HSE06 gives ordered Al₀.₅In₀.₅VO₄ (space group C2/m) (remark: doubtful: it includes the strain energy of another functional's geometry) an energy of formation of -2.45 eV per atom.
mBEEF gives BaAl₂Se₂Te₂ (space group Cccm) an energy of formation of -1.27 eV per atom.
r2SCAN gives CaMgYZn (space group P4mm) an energy of formation of -0.21 eV per atom.
optB88-vdW predicts that BaAlAs₂O₈ (space group P3̄m1) (remark: doubtful: it includes the strain energy of another functional's geometry) has an energy of formation of -2.03 eV per atom.
r2SCAN predicts that CaAuSb (space group P6₃mc) has an energy of formation of -0.93 eV per atom.
HSE06 predicts that Ag2WSe4 (space group I-42m) (remark: doubtful: it includes the strain energy of another functional's geometry) has an energy of formation of -0.26 eV per atom.
r2SCAN gives vacancy-ordered double perovskite Rb₂TiCl₆ (space group Fm3̄m) an energy of formation of -2.11 eV per atom. As measured, it has a formation enthalpy of -1767 kJ/mol.
r2SCAN gives Pb₄SO₇ (space group R3) an energy of formation of -0.75 eV per atom. Experimentally, Pb4SO7 (phase not stated) has a formation enthalpy of -388.8 kcal/mol (298 K).
BEEF-vdW predicts that Zr8OsRu (space group P-1) has an energy of formation of -0.26 eV per atom.
PET-MAD-S 1.6+D3(BJ) (machine-learned potential) gives HgPF6Br (space group P1) an energy of formation of -2.29 eV per atom.
PET-OMat-S (machine-learned potential) gives NbCoNiAl (space group F4̄3m) an energy of formation of -0.39 eV per atom.
r2SCAN predicts that RbCaVI₂Cl₄ (space group C2) has an energy of formation of -1.92 eV per atom.
PET-OMat-S (machine-learned potential) predicts that Ta3FeCo7Sn (space group R3m) has an energy of formation of -0.16 eV per atom.
PBEsol gives KOsF₆ (space group R3̄) an energy of formation of -2.16 eV per atom.
rev-vdW-DF2 gives a sheet of HfPtSe3Te (space group C2/m) (1 layer) an energy of formation of -0.64 eV per atom.
PBEsol gives alpha-RuP₄ (space group P2₁/c) an energy of formation of -0.51 eV per atom.